First-principles data

Zn3Ga3Al in P6_3/m by r²SCAN -> per-atom electron population of the occupied Al(3p) states 2.1, occupied Al 3p band centre relative to E_F -4.84 eV
Ba3Ag4In2 in C2/m by r²SCAN -> per-atom electron population of the occupied Ba(5p) states 6.0, occupied Ba 5p band centre relative to E_F -14.09 eV, per-atom electron population of the occupied Ag(4d) states 9.9, occupied Ag 4d band centre relative to E_F -4.83 eV, per-atom electron population of the occupied In(5s) states 1.6, occupied In 5s band centre relative to E_F -5.28 eV
CoRh2Ga8 in C2/m by r²SCAN -> per-atom electron population of the occupied Ga(4p) states 2.0, occupied Ga 4p band centre relative to E_F -4.35 eV
CuMg2WO6 in P1 by r2SCAN+U -> per-atom electron population of the occupied Cu(3d) states 9.2, occupied Cu 3d band center relative to the valence band maximum -3.34 eV, per-atom electron population of the occupied W(5d) states 3.0, occupied W 5d band center relative to the valence band maximum -4.73 eV, per-atom electron population of the occupied O(2p) states 5.1, occupied O 2p band center relative to the valence band maximum -2.77 eV
RhPt12In3 in P4/mmm by r²SCAN -> per-atom electron population of the occupied In(5p) states 2.1, occupied In 5p band centre relative to E_F -4.83 eV
Sc2IrCuGa4 in Amm2 by r²SCAN -> per-atom electron population of the occupied Sc(3d) states 1.8, occupied Sc 3d band centre relative to E_F -2.06 eV, per-atom electron population of the occupied Ir(5d) states 8.1, occupied Ir 5d band centre relative to E_F -2.92 eV, per-atom electron population of the occupied Cu(3d) states 9.6, occupied Cu 3d band centre relative to E_F -3.69 eV
Ti8VGa2 in Immm by r²SCAN -> per-atom electron population of the occupied Ti(3d) states 2.9, occupied Ti 3d band centre relative to E_F -1.28 eV, per-atom electron population of the occupied V(3d) states 4.0, occupied V 3d band centre relative to E_F -1.55 eV, per-atom electron population of the occupied Ga(4s) states 1.2, occupied Ga 4s band centre relative to E_F -6.80 eV
C5H6ClN3O in P21/c by r2SCAN+rVV10 -> per-atom electron population of the occupied N(2p) states 3.9, occupied N 2p band center relative to the valence band maximum -4.58 eV, per-atom electron population of the occupied Cl(3p) states 5.1, occupied Cl 3p band center relative to the valence band maximum -3.63 eV
PtAu2Ga2Sn2 in C2/m by r²SCAN -> per-atom electron population of the occupied Pt(5d) states 9.0, occupied Pt 5d band centre relative to E_F -3.85 eV, per-atom electron population of the occupied Au(5d) states 9.6, occupied Au 5d band centre relative to E_F -5.14 eV, per-atom electron population of the occupied Ga(4s) states 1.3, occupied Ga 4s band centre relative to E_F -6.30 eV
UPu4S10 in I4/m by r²SCAN -> per-atom electron population of the occupied U(6d) states 2.4, per-atom electron population of the occupied U(5f) states 2.8, occupied U 5f band centre relative to E_F -1.24 eV, per-atom electron population of the occupied Pu(6d) states 2.2, per-atom electron population of the occupied Pu(5f) states 5.1, occupied Pu 5f band centre relative to E_F -1.49 eV
CuAu4Al in Cmmm by r²SCAN -> per-atom electron population of the occupied Cu(3d) states 9.8, occupied Cu 3d band centre relative to E_F -2.34 eV, per-atom electron population of the occupied Au(5d) states 9.7, occupied Au 5d band centre relative to E_F -4.89 eV, per-atom electron population of the occupied Al(3p) states 2.4, occupied Al 3p band centre relative to E_F -4.25 eV
Cu2HgSnS4 in I-42m by r²SCAN -> per-atom electron population of the occupied Cu(3d) states 9.7, occupied Cu 3d band centre relative to E_F -1.91 eV, per-atom electron population of the occupied Hg(5d) states 10, occupied Hg 5d band centre relative to E_F -7.38 eV, per-atom electron population of the occupied Sn(5s) states 1.3, occupied Sn 5s band centre relative to E_F -9.12 eV
Fe5Al in Cmmm by r²SCAN -> per-atom electron population of the occupied Fe(3d) states 6.8, occupied Fe 3d band centre relative to E_F -2.52 eV, per-atom electron population of the occupied Al(3p) states 2.7, occupied Al 3p band centre relative to E_F -3.88 eV
Pd15PtSn4 in P4/mmm by r²SCAN -> per-atom electron population of the occupied Pd(4d) states 9.3, occupied Pd 4d band centre relative to E_F -2.73 eV, per-atom electron population of the occupied Pt(5d) states 9.0, occupied Pt 5d band centre relative to E_F -2.63 eV, per-atom electron population of the occupied Sn(5s) states 1.4, occupied Sn 5s band centre relative to E_F -7.78 eV
Y16Mg3Ni4Al in R3m by r²SCAN -> per-atom electron population of the occupied Y(4d) states 2.1, occupied Y 4d band centre relative to E_F -1.28 eV, per-atom electron population of the occupied Ni(3d) states 8.9, occupied Ni 3d band centre relative to E_F -2.05 eV, per-atom electron population of the occupied Al(3p) states 2.9, occupied Al 3p band centre relative to E_F -1.76 eV
TiAuGa in P6_3/mmc by r²SCAN -> per-atom electron population of the occupied Ga(4p) states 2.7, occupied Ga 4p band centre relative to E_F -3.67 eV